We ran MS2 on CrN (P-6m2) (on the lattice of MoN) and found that its DOS near EF (about ±0.2 eV) is 0.536 states/eV per atom, its average Fermi velocity is 3.571 10⁵ m/s, its spin polarization near the Fermi level is 30.94 % and its largest local spin magnetic moment μ_spin is 2.666 Bohr magnetons. In the lab, unstrained CrN (phase not stated) shows an ordered moment of 2.4 μB (for Cr, 77 K).
When TiSnTaSe6 (P3m1) (-2% biaxial strain in the (10-10) plane) is calculated with revTPSS, the DOS near EF (about ±0.2 eV) is 0.330 states/eV per atom.